Compound, Symmetry, Theory, Remark, Heat of formation [eV per atom]
Cd4PdPtCu6, "R-3m, No. 166", PBEsol, -, -0.11
Ta2W3S10, "Cm, No. 8", rVV10, -, -1.00
Ga2Si2O7, P21/c, PBEsol, -, -2.40
Rb4TeSSe4, "Cm, No. 8", PBEsol, -, -0.79
Zr2TaTe6, C2/m, OFR2, doubtful: it includes the strain energy of another functional's geometry, -0.76
Ta2W2MoS10, "Cm, No. 8", HSE06+D3(BJ), doubtful: it includes the strain energy of another functional's geometry, -1.13
Cd2SeTe, "I-42d, No. 122", SevenNet-l3i5 (machine-learned potential), -, -0.54
Ti3FeCoZn, "I4/mmm, No. 139", PET-OMat-S (machine-learned potential), -, -0.32
RuSeTe, P21/c, optB86b-vdW, doubtful: it includes the strain energy of another functional's geometry, -0.33
YAgS2, P212121, r2SCAN, -, -1.59
Sr3Tl6AsP5, Cm, r2SCAN, -, -0.48
GeSi5, P21/m, PBEsol, -, 0.01
Mn2AuC, R-3m, r²SCAN+rVV10, -, -0.17
BaGaF5, "C2/c, No. 15", PBEsol, -, -3.16
γ-BeCu, -, TM, -, -0.10
Mg4CuZn, "I422, No. 97", optB88-vdW, doubtful: it includes the strain energy of another functional's geometry, -0.09
MgY2S3, "I4/mmm, No. 139", PBEsol, -, -1.90
HfTa3Pt4Si4, "Pm, No. 6", r²SCAN+SOC, -, -0.84
SnSi5N8, "F-43m, No. 216", RPA@r²SCAN, -, -0.80
PtNiAl2, "Fm-3m, No. 225", PBEsol, -, -0.82
BeP2, "C2/c, No. 15", HSE06, doubtful: it includes the strain energy of another functional's geometry, -0.41
MoWO3, "R3c, No. 161", HSE06, doubtful: it includes the strain energy of another functional's geometry, -1.62
LaPd8In2, P-1, r²SCAN+SOC, doubtful: it includes the strain energy of another functional's geometry, -0.56
Fe3Pb2Ge, "P-6m2, No. 187", PET-OMat-S (machine-learned potential), -, 0.22
Hf2Zr2Ta3NbSn4, "C2, No. 5", PBEsol, -, -0.36
ScZr4In5, "P4/mmm, No. 123", r2SCAN, -, -0.46
Au3ZnSn3, "R-3, No. 148", PBEsol, -, -0.10
CeRu2P2, "I4/mmm, No. 139", r2SCAN, -, -1.10
CsSrBi, "P4/nmm, No. 129", r2SCAN, -, -0.91
Ba2La2Zr3TiN10, "I4mm, No. 107", PET-MAD-S 1.6 (machine-learned potential), -, -1.38
CsMgInAs2, "C2/m, No. 12", MS0, doubtful: it includes the strain energy of another functional's geometry, -0.57
V3WCr, "C2/m, No. 12", HSE06, doubtful: it includes the strain energy of another functional's geometry, 0.15